First-principles data

RPBE on rescaled r²SCAN geometries gives a free-standing 1.72 nm thick (111) film of ZrN (Fm-3m) (13 atomic layers, both faces Zr-terminated) (remark: not checked against measurements) an energy per atom relative to the bulk crystal at 0 K (excess atoms referenced to Zr metal) of 0.142 eV atom⁻¹ and an excess energy per unit nominal surface area at 0 K with metallic zirconium as the reference for surplus atoms of 1.61 J m-2.

r²SCAN predicts that an unsupported 1.67-nm-thick nanosheet with (001) faces, made of NiSi (No. 62) (24 atomic planes, both surfaces ending in Si 0.59 Å above the adjacent Ni plane as cut) (remark: not checked against measurements) has a per-atom excess energy E_exc vs. bulk (0 K) of 0.182 eV atom⁻¹ and an excess energy normalized by the nominal surface area at 0 K of 2.05 J m-2.